First-principles data

LaTi₃ (space group Cmmm, orthorhombic)
functional: DFT-PBEsol
density: 6.084 g/cm³
mean distance to the nearest neighbour: 2.939 Å
lattice constant a: 6.139 Å
lattice constant b: 7.168 Å
lattice constant c: 3.505 Å
mean distance from the Ti site to its 12 nearest neighbours: 3.055 Å

Ag₂Cu₃Zn (space group P4/mmm, tetragonal)
functional: DFT (r2SCAN)
density: 9.494 g/cm³
mean distance to the nearest neighbour: 2.617 Å
lattice constant a: 2.788 Å
lattice constant c: 10.62 Å
mean distance from the Cu site to its first shell of neighbours: 2.721 Å

Ba₂TlTaO₆ (space group Fm3̄m, cubic)
functional: DFT (r2SCAN)
density: 8.379 g/cm³
mean distance to the nearest neighbour: 2.208 Å
lattice constant a: 8.431 Å
mean distance from the Tl site to its 6 nearest neighbours: 2.233 Å
measured: a = 8.42 Å (ordered perovskite)

Sc₂Zn₃Ge (space group R3̄m, rhombohedral)
functional: DFT (r2SCAN)
density: 5.946 g/cm³
mean distance to the nearest neighbour: 2.716 Å
lattice constant a: 5.090 Å
lattice constant c: 13.39 Å
mean distance from the Zn site to its 6 nearest neighbours: 2.587 Å

ordered TlAgSe₀.₅Te₀.₅ (space group P6̄m2, hexagonal)
functional: DFT (r2SCAN)
density: 8.097 g/cm³
mean distance to the nearest neighbour: 2.947 Å
lattice constant a: 4.682 Å
lattice constant c: 8.979 Å
mean distance from the Tl site to its 12 nearest neighbours: 3.515 Å

La₆SbPSe₄ (space group C2/m, monoclinic)
functional: DFT (r2SCAN)
density: 6.106 g/cm³
mean distance to the nearest neighbour: 3.048 Å
lattice constant a: 22.60 Å
lattice constant b: 4.364 Å
lattice constant c: 7.616 Å
β of the conventional cell: 109.5 °

Cs₂InBiIBr₅ (space group P1, triclinic)
functional: DFT-PBEsol
density: 4.561 g/cm³
mean distance to the nearest neighbour: 3.053 Å
lattice constant a: 8.201 Å
lattice constant b: 8.211 Å
lattice constant c: 8.265 Å
mean distance from the Cs site to its 6 nearest neighbours: 3.813 Å

LaSnSbS₆ (space group P312, trigonal)
functional: DFT (r2SCAN)
density: 4.135 g/cm³
mean distance to the nearest neighbour: 2.559 Å
lattice constant a: 6.462 Å
lattice constant c: 6.349 Å
mean distance from the S site to its 2 nearest neighbours: 2.526 Å

ReMo2S4SeTe (space group Cm)
functional: r2SCAN+D3(BJ)
density: 6.752 g/cm³
mean distance to the nearest neighbour: 2.432 Å
lattice constant a: 12.97 Å
lattice constant b: 3.246 Å
lattice constant c: 9.929 Å
β of the conventional cell: 123.0 °

ordered Ag₂SnSTe₀.₅Se₁.₅ (space group P1, triclinic)
functional: DFT (r2SCAN)
density: 5.530 g/cm³
mean distance to the nearest neighbour: 2.541 Å
lattice constant a: 6.914 Å
lattice constant b: 7.400 Å
lattice constant c: 7.404 Å
mean distance from Se to its 4 nearest neighbours: 2.629 Å

AgGaP₂Se₄S₂ (space group C2, monoclinic)
functional: r2SCAN+D3(BJ)
density: 4.552 g/cm³
mean distance to the nearest neighbour: 2.225 Å
lattice constant a: 6.240 Å
lattice constant b: 10.87 Å
lattice constant c: 6.961 Å
β of the conventional cell: 106.8 °

CdZn6S7 (space group R3m)
functional: DFT-PBEsol
density: 4.338 g/cm³
mean distance to the nearest neighbour: 2.328 Å
lattice constant a: 3.826 Å
lattice constant c: 66.05 Å
mean distance from the S site to its 4 nearest neighbours: 2.350 Å